DFT results

Crystal, Space group, System, Theory, Theoretical E_gap [eV], measured
Sn2GeSi5, P-42m, "+4.5% uniaxial strain along [110], other dimensions held", HSE06 hybrid DFT, 0.38, -
Au2 Cd1 Se1 Si1 Te3, No. 8, cell parameters taken from Ag2CdSiSeTe3, HSE06 hybrid DFT, 0.41, -
C2 Hf2 Ta1, No. 166, -, DFT (PBEsol), 0.00, -
As1 Ga6 P5, No. 25, -, DD-RSH-CAM, 2.05, -
C1 N1 Ti1 V1, No. 129, -, HISS+SOC, 0.00, -
ordered Mg0.5Zn0.5Se, No. 166, -, HSE06 hybrid DFT, 1.21, -
NbSb, P213, -, HISS, 0.00, -
Ca1 O6 Ta2, No. 12, -, HISS, 6.65, Ca1 O6 Ta2 (phase not stated): band gap = 4.0 eV
Nb1 O6 Sr2 Zr1, No. 6, cell parameters taken from Sr2ZrTiO6, DFT-LDA, 0.00, -
Sc4In3GaO12, P-1, -, DD-RSH-CAM, 5.75, -
CdHg6S7, R3m, -, HSE06 hybrid DFT, 0.54, -
Au2 Ba1 Mg1, No. 166, -, r2SCAN+SOC, 0.00, -
ZrNiGe, P-62m, -, SCAN+rVV10, 0.00, -
ordered In0.25Al0.75Sb, No. 215, at a pressure of 1 GPa, DD-PBE0, 1.23, -
Ga2 In2 S1 Se3, No. 160, -, r2SCAN0+SOC, 2.15, -
Br1 Cl1 I2 K1 Rb1, No. 1, -, HISS, 3.47, -
Cd1 Ge2 O5, No. 15, -, DFT-LDA, 1.68, -
Cu1 Pb1 Sr2 Te4, No. 10, -, optPBE-vdW, 0.00, -
ordered SrTe0.25Se0.75, No. 166, -, MN15, 3.61, -
AgZn2GaO4, I-42m, -, HSE06 hybrid DFT, 1.62, -
Br4 H2 I1 In1, No. 1, -, GW (G0W0@r2SCAN), 4.92, -
CsClF2, C2/m, -, HSE06 hybrid DFT, 5.63, -
BaYSe2F, P4/mmm, -1% biaxial strain in the (001) plane, HISS, 2.71, -
Co3 Cu1 Ta2, No. 166, shear strain of +6.75% between the [0001] and [1-100] directions, HSE06 hybrid DFT, 0.00, -